{"compound": "CH3 adsorbed on Al-terminated θ-CuAl2(001) precovered with 3.8 (Cp) per nm²", "system": "lateral cell area: 1.83 nm²", "method": "rev-vdW-DF2", "remark": "the surface itself rearranges; the search may have missed a lower arrangement of the layer", "adsorbate net charge from Bader charge analysis [e]": -0.72, "ΔΦ_ads [eV]": 0.10, "highest adsorbate normal-mode frequency (harmonic approximation) [cm-1]": 3058}